## MgSr3Ge2 [Ibam]
r²SCAN results
calculated V(∂E_g^dir/∂V): -3.35 eV
K: 29.6 GPa

## Mn8O13F3 [P1]
r²SCAN+U results
first-neighbor distance r(Mn–O): 1.82 Å
first-neighbor distance r(Mn–F): 1.95 Å